Computed values

With HSE06@PBE, we obtain for a 2D form of monoclinic GaIn$_{5}$Se$_{6}$ (space group Cm, no. 8) (2-layer) (remark: doubtful) an ionization potential of 6.0 eV.
Calculations on the (11$\bar{2}$0) surface plane of rhombohedral GeSb$_{2}$Se$_{2}$Te$_{2}$ (space group R$\bar{3}$m, no. 166) (thickness t = 8.5 Å) with PBE yield a density of states within about 0.2 eV of the Fermi level of 0.303 states/eV per atom.